DFT results

1. amorphous form of InGaZnO<sub>4</sub>, O atom (neighbours Ga at 1.87 Å (which has 4 O), Ga at 1.96 Å (5 O), Ga at 2.02 Å (6 O), In at 2.21 Å (6 O)), defect-free, melt-quenched sample 4, broadened by 1 eV, energy scale aligned to the experimental peak of ZnO: r²SCAN with a full core hole (remark: not checked against measurements; a learned potential made the glass) O K-edge absorption cross section at the 1st of 2 peaks 1.08 Mb, O K-edge absorption cross section at the 2nd of 2 peaks 0.89 Mb